Task: estimate the PBEsol ΔSCF on r2SCAN+rVV10 geometries result for an N atom (bonded to 2 C and Sn, and to Ga of the surface; one of 2 alike) of intact adsorbed Sn(NMe2)4 on amorphous InGaZnO4 surface with OH at an areal density of 6.9 nm⁻² (coverage 0.86 per nm²) (remark: not checked against measurements; one small patch, and a learned potential made the glass; the surface is metastable, as it has a lower form; at best metastable, as a reacted form is lower).
Answer: N 1s core-level shift (CLS) referenced to N with 2 C and one Sn as bonded neighbors in the isolated Sn(NMe2)4 molecule 0.32 eV

Q: What does HSE06-D3(BJ)//r2SCAN+rVV10 give for the reaction C-H* + RuO4 → C-(RuO4·H)* at a full inhibitor layer of HCOOH (bound by HCOOH + OH* → CHO2* + H2O; 1.4 per nm²) on methylated a-SiO2 slab modeling SiOCH, bearing 2.8 Si-CH3 groups and 1.4 OH groups per nm² (1.45 nm² cell) (remark: not checked against measurements; one patch of a glass that a learned potential made; the slab may have a lower form)?
A: The saddle-point energy relative to the isolated reactants is 0.65 eV, the energy barrier with respect to the adsorbed state is 1.25 eV, the shift of the transition-state energy by the inhibitor, inhibited less uninhibited surface, each at its best site is 0.06 eV and the ΔE_r for forming the adsorbed products from the non-interacting reactants is -2.01 eV.